Calculated properties

At the harmonic transition-state theory on rev-vdW-DF2 level, the reaction cyclo[C(CHC)CCHCHCH]* → cyclo[C(CH)CCHCHCH]* + C* on Al-terminated Ni2Al3(10-11) (remark: this method missed its lab check on barriers) shows a log10 k_fwd (s⁻¹) at 200 °C of 1.0, a log10 k_fwd (s⁻¹) at 300 °C of 3.1, a log10 k_fwd (s⁻¹) at 400 °C of 4.6 and a log10 of the reverse rate constant in s⁻¹ at 300 °C, per site at unit coverages of 1.9.
According to harmonic transition-state theory on RPBE//rev-vdW-DF2, the reaction Ti(NH2)Cp2* + H* → Ti(NH2)(Cp)* + CpH* on N/Ti-terminated TiN(100) (remark: the saddle is only one stage's, and another may be higher; the barrier may be far too high, as the path may not begin at the reactant's lowest pose; DFT didn't follow the whole path) has a lg(kf/s⁻¹) at 200 °C, site-normalised, unit coverages of 0.4, a lg(kf/s⁻¹) at 300 °C, site-normalised, unit coverages of 2.5, a lg(kf/s⁻¹) at 400 °C, site-normalised, unit coverages of 4.0 and a log10 of the reverse rate constant in s⁻¹ at 300 °C, per site at unit coverages of 1.5.
At the harmonic transition-state theory on rev-vdW-DF2 level, the reaction Al(C2H5)2(Cp)* → Al(C2H5)2* + (Cp)* on Al-terminated RuAl(100) (remark: this method missed its lab check on barriers; an adsorbate's ring lies on the surface, and has nearly left its metal) shows a log10 k_fwd (s⁻¹) at 200 °C of 8.5, a log10 k_fwd (s⁻¹) at 300 °C of 9.4 and a log10 k_fwd (s⁻¹) at 400 °C of 10.0.
At the harmonic transition-state theory on rev-vdW-DF2 level, CH2CCH2O* → CH2CCH2* + O* on Co(0001) (remark: this method missed its lab check on barriers) shows a log10 k_fwd (s⁻¹) at 200 °C of 9.1, a log10 k_fwd (s⁻¹) at 300 °C of 9.8 and a log10 k_fwd (s⁻¹) at 400 °C of 10.3.
According to harmonic transition-state theory on rev-vdW-DF2, scission of SiH3CH3* into CH3* and SiH3* on Si-terminated WSi2 (112) in its tetragonal form, precovered with 18.5 W atoms per nm² (slab area 1.24 × 10⁻¹⁴ cm² per cell) (remark: this method missed its lab check on clean surfaces' barriers; an adsorbed state may be short-lived; it may split as it lands; the layer is metastable; only an estimate, as no saddle converged; further bonds break past the saddle) has a log10 k_fwd (s⁻¹) at 200 °C of 12.2, a log10 k_fwd (s⁻¹) at 300 °C of 12.2 and a log10 k_fwd (s⁻¹) at 400 °C of 12.2.
At the harmonic transition-state theory on RPBE//rev-vdW-DF2 level, the reaction CH3CH(CH3)OH* → CH3C(CH3)OH* + H* on Ru(0001) precovered with 2.9 TMM per nm² (1.02 nm² cell, tmm: trimethylenemethane) (remark: may be too fast, as any rise to the separated fragments isn't counted; the reactant is unbound in this method, so this means little) shows a log10 k_fwd (s⁻¹) at 200 °C of -20.1, a log10 k_fwd (s⁻¹) at 300 °C of -14.8 and a log10 k_fwd (s⁻¹) at 400 °C of -11.1.
According to harmonic transition-state theory on optB88-vdW//rev-vdW-DF2, the surface reaction WO2Cl2(ads) + AlH2(ads) → AlH2Cl(ads) + WO2Cl(ads) on W(110) (remark: the same calculation in rev-vdW-DF2 missed its lab check on barriers; a pose with a barely broken bond is lower; an earlier saddle may be higher) has a lg(kf/s⁻¹) at 200 °C, site-normalised, unit coverages of 10.3, a lg(kf/s⁻¹) at 300 °C, site-normalised, unit coverages of 10.5 and a lg(kf/s⁻¹) at 400 °C, site-normalised, unit coverages of 10.7.
According to harmonic transition-state theory on r²SCAN+rVV10//rev-vdW-DF2, CF4* → CF3* + F* on Rh(100) (remark: the same calculation in rev-vdW-DF2 missed its lab check on barriers; the program warned about an electronic state) has a log10 k_fwd (s⁻¹) at 200 °C of -4.3, a log10 k_fwd (s⁻¹) at 300 °C of -1.2, a log10 k_fwd (s⁻¹) at 400 °C of 1.0, a log10 of the reverse rate constant in s⁻¹ at 300 °C, per site at unit coverages of -6.9 and a log₁₀ of the surface reaction probability per collision from the gas phase at 300 °C of -14.0.
According to harmonic transition-state theory on optB88-vdW//rev-vdW-DF2, the dissociation of adsorbed HfHCl2 into adsorbed HfHCl and Cl on the Hf/N-terminated HfN(100) surface (remark: the same calculation in rev-vdW-DF2 missed its lab check on barriers) has a log10 k_fwd (s⁻¹) at 200 °C of 5.6, a log10 k_fwd (s⁻¹) at 300 °C of 6.9, a log10 k_fwd (s⁻¹) at 400 °C of 7.7 and a log10 of the reverse rate constant in s⁻¹ at 300 °C, per site at unit coverages of 8.5.
At the harmonic transition-state theory on rev-vdW-DF2 level, the reaction Ir(acac)(CO)2* → Ir(CO)2* + acac* on Ir(111) precovered with 11.2 Al per nm² (1.61 nm² cell, acac: acetylacetonate) (remark: this method missed its lab check on clean surfaces' barriers; the surface itself rearranges; a bond is so stretched that an adsorbate may be little more than its pieces; the layer rearranges into a higher form than its reference, and a lower one may exist; it may split as it lands; the search may have missed a lower arrangement of the layer; no saddle was found on the path; may be too fast, as any rise to the separated fragments isn't counted) shows a log10 k_fwd (s⁻¹) at 200 °C of 12.6, a log10 k_fwd (s⁻¹) at 300 °C of 12.8 and a log10 k_fwd (s⁻¹) at 400 °C of 12.9.
According to harmonic transition-state theory on RPBE//rev-vdW-DF2, the reaction Mo(CH2CHCH2)Cp(CO)2* → Mo(CH2CHCH2)Cp(CO)* + CO* on Mo(321) precovered with 10.8 H per nm² (slab area 1.67 × 10⁻¹⁴ cm² per cell) (remark: an adsorbate's ring lies on the surface, and has nearly left its metal; the saddle has no imaginary mode on a rigid slab; may be too fast, as any rise to the separated fragments isn't counted; the reactant is unbound in this method, so this means little) has a log10 k_fwd (s⁻¹) at 200 °C of 13.0, a log10 k_fwd (s⁻¹) at 300 °C of 13.1 and a log10 k_fwd (s⁻¹) at 400 °C of 13.1.
According to harmonic transition-state theory on r²SCAN+rVV10//rev-vdW-DF2, SiH3CH3(ads) → CH3(ads) + SiH3(ads) on TaSi2(10-12) (Si termination, I precoverage 6.5 nm⁻²) (slab area 1.53 × 10⁻¹⁴ cm² per cell) (remark: the same calculation in rev-vdW-DF2 missed its lab check on clean surfaces' barriers; the surface itself rearranges; an adsorbed state may be short-lived; the barrier may be far too high, as the path may not begin at the reactant's lowest pose; the search may have missed a lower arrangement of the layer; only an estimate, as no saddle converged) has a log10 k_fwd (s⁻¹) at 200 °C of -9.9, a log10 k_fwd (s⁻¹) at 300 °C of -6.5 and a log10 k_fwd (s⁻¹) at 400 °C of -4.1.
At the harmonic transition-state theory on RPBE//rev-vdW-DF2 level, the reaction CH3N(CH3)CH2CH* → N(CH3)2* + CH2CH* on Ni/Si-terminated NiSi(010) (axes b < a < c) shows a log10 k_fwd (s⁻¹) at 200 °C of 4.6, a log10 k_fwd (s⁻¹) at 300 °C of 6.3, a log10 k_fwd (s⁻¹) at 400 °C of 7.5 and a log10 of the reverse rate constant in s⁻¹ at 300 °C, per site at unit coverages of 2.3.
At the harmonic transition-state theory on optB88-vdW//rev-vdW-DF2 level, the Ni(CH2CHCH2)2* → Ni(CH2CHCH2)* + CH2CHCH2* step on the Ni-terminated (100) facet of δ-Ni2Si, indexed with b < a < c (remark: the same calculation in rev-vdW-DF2 missed its lab check on barriers) shows a log10 k_fwd (s⁻¹) at 200 °C of 9.4, a log10 k_fwd (s⁻¹) at 300 °C of 10.1 and a log10 k_fwd (s⁻¹) at 400 °C of 10.5.
At the harmonic transition-state theory on r²SCAN+rVV10//rev-vdW-DF2 level, the elementary step CH2NH* → CHNH* + H* on D0₂₃-type ZrAl3(110) with Al termination (remark: the same calculation in rev-vdW-DF2 missed its lab check on barriers) shows a log10 k_fwd (s⁻¹) at 200 °C of 5.9, a log10 k_fwd (s⁻¹) at 300 °C of 7.2, a log10 k_fwd (s⁻¹) at 400 °C of 8.1, a log10 of the reverse rate constant in s⁻¹ at 300 °C, per site at unit coverages of 6.7 and a log₁₀ of the surface reaction probability per collision from the gas phase at 300 °C of 0.0.
According to harmonic transition-state theory on r²SCAN+rVV10//rev-vdW-DF2, the reaction Si2H6* → SiH3SiH2* + H* on Si-terminated PtSi(011) (axes b < a < c) precovered with 4.4 PF3 per nm² (slab area 1.58 × 10⁻¹⁴ cm² per cell) (remark: the same calculation in rev-vdW-DF2 missed its lab check on clean surfaces' barriers; the layer rearranges into a lower form than its reference; the layer has a lower arrangement that the search missed; the barrier may be too high, as the path starts above the reactants' lowest state; counts from the reactant's rearranged layer; the top may be too high, as its layer is in a higher form than the reactant's; the search may have missed a lower arrangement of the layer) has a log10 k_fwd (s⁻¹) at 200 °C of -1.2, a log10 k_fwd (s⁻¹) at 300 °C of 0.9 and a log10 k_fwd (s⁻¹) at 400 °C of 2.4.